rutile germanium dioxide in No. 136, antimony-for-germanium substitution adjacent to a germanium-site vacancy, charge -3, atom: Sb with 6 O at 1.86 to 2.05 Å, part of the defect / HSE06 ΔSCF on r2SCAN geometries (remark: such values missed their lab check, which had only other elements) / Sb 3d core-level shift with respect to Sb_Ge in the +1 charge state -1.83 eV
zinc blende gallium antimonide, sulfur-for-antimony substitution, charge +1, atom: Sb with 4 Ga at 2.65 to 2.68 Å, 4.3 Å from the defect / HSE06 ΔSCF on r2SCAN geometries (remark: such values missed their lab check, which had only other elements; one k-point can split like atoms by about 0.3 eV) / change in antimony 3d binding energy from its perfect-crystal value 0.22 eV